Simulation summary

| formula | symmetry | functional | remark | result |
|---|---|---|---|---|
| Ir2BeB2 (101) surface | No. 139 | PBE | - | surface energy per unit area 2.26 J/m^2 |
| Zn2P2S6 | C2/m | r²SCAN+rVV10 | - | enthalpy of formation -0.53 eV per atom |
| ThPd2Si2 | No. 139 | r²SCAN | - | computed energy gap 0.00 eV |
| LaIrInSnGe | P4/nmm | r²SCAN | - | total magnetic moment per atom 0.00 μB/atom |
| KPmF4 | No. 123 | r²SCAN | 4f moments left out | total magnetic moment per atom 0.00 μB/atom |
| Si: the Si(001) surface with 1 Al, 2 O and 1 H added, structure 7d2d88 | - | r²SCAN | - | energy relative to the starting structure -1.40 eV |
| cubic inverse perovskite Ca3GeO | - | r²SCAN | - | enthalpy of formation -1.74 eV per atom |
| NaAlGe3O8 | Cm | r²SCAN | - | calculated density 4.95 g/cm3; cohesive energy per atom 5.14 eV per atom |
| BiHgO2Cl | No. 63 | r²SCAN+rVV10 | - | volume per atom 18.0 Å³ per atom |
| AgZnBr3 | C222 | r²SCAN+rVV10 | - | calculated density 4.78 g/cm3; cohesive energy per atom 2.61 eV per atom |
| Cs3C8 | P-6m2 | r²SCAN+rVV10 | - | enthalpy of formation -0.05 eV per atom |
| KNdBe4P4 (0001) surface | No. 164 | r²SCAN | - | workfunction 1.29 eV |